- gas-phase dissociation MoMeF2⁺ → MoMeF + F⁺: ωB97M-V//ωB97X-D3(BJ) (remark: not checked against measurements) dissociation energy at 0 K 14.41 eV
- F atom loss from gas-phase MoHF3⁻ to give MoHF2⁻: ωB97M-V//ωB97X-D3(BJ) (remark: not checked against measurements) dissociation energy at 0 K 5.34 eV
- gas-phase dissociation Ti(MeCp)I3⁻ → TiI3⁻ + MeCp: ωB97M-V//ωB97X-D3(BJ) (remark: not checked against measurements; far from the other functionals) dissociation energy at 0 K 3.22 eV
- gas-phase fragmentation of the LaCl2(NCO)⁻ anion to Cl⁻ and neutral LaCl(NCO): ωB97M-V//ωB97X-D3(BJ) (remark: not checked against measurements) dissociation energy at 0 K 3.23 eV
- gas-phase dissociation Sc(OMe)2⁻ → Sc(OMe)⁻ + OCH3: ωB97M-V//ωB97X-D3(BJ) (remark: not checked against measurements) dissociation energy at 0 K 4.73 eV
- gas-phase dissociation SiCl2(OH2)⁻ (in loosely held pieces) → SiCl(OH2)⁻ (as loosely held pieces) + Cl: ωB97M-V//ωB97X-D3(BJ) (remark: not checked against measurements) dissociation energy at 0 K 4.53 eV
- gas-phase dissociation B(OEt)⁻ (in loosely held pieces) → B⁻ + OEt: ωB97M-V//ωB97X-D3(BJ) (remark: not checked against measurements; a structure keeps a stray imaginary mode) dissociation energy at 0 K 6.76 eV
- bond cleavage in isolated SiF(SH)⁻ giving SiF⁻ + SH: ωB97M-V//ωB97X-D3(BJ) (remark: not checked against measurements) dissociation energy at 0 K 3.56 eV
- the gas-phase dissociation Ta(NtBu)Br⁺ → Ta(NtBu)⁺ + Br: ωB97M-V//ωB97X-D3(BJ) (remark: not checked against measurements; a ground state's spin is unsure; spin-contaminated) dissociation energy at 0 K 3.74 eV
- gas-phase reaction MgI(NH2)⁻ → MgI + NH2⁻: ωB97M-V//ωB97X-D3(BJ) (remark: not checked against measurements) dissociation energy at 0 K 3.57 eV
- gas-phase dissociation CHF=CH⁺ (rearranged) → C2HF + H⁺, parent molecule: 2-fluorovinyl radical: ωB97M-V//ωB97X-D3(BJ) (remark: not checked against measurements) dissociation energy at 0 K 6.97 eV
- the gas-phase dissociation B(allyl)Cl2⁺ → B(allyl)Cl⁺ + Cl: ωB97M-V//ωB97X-D3(BJ) (remark: not checked against measurements) dissociation energy at 0 K 2.41 eV
- Mn(CO)2⁺ + Br dissociation pathway of isolated MnBr(CO)2⁺: ωB97M-V//ωB97X-D3(BJ) (remark: not checked against measurements) dissociation energy at 0 K 3.11 eV
- gas-phase dissociation GaMe(NMe2)2⁻ → Ga(NMe2)2⁻ + CH3: ωB97M-V//ωB97X-D3(BJ) (remark: not checked against measurements; the ion is at best metastable) dissociation energy at 0 K 1.51 eV
- gas-phase dissociation SbH2(OMe)⁺ → SbH(OMe) + H⁺: ωB97M-V//ωB97X-D3(BJ) (remark: not checked against measurements) dissociation energy at 0 K 7.16 eV
- gas-phase dissociation Fe(CO)3(CNMe)⁺ → Fe(CO)2(CNMe)⁺ + CO, CNMe: methyl isocyanide: ωB97M-V//ωB97X-D3(BJ) (remark: not checked against measurements; far from the other functionals; a ground state's spin is unsure) dissociation energy at 0 K 0.87 eV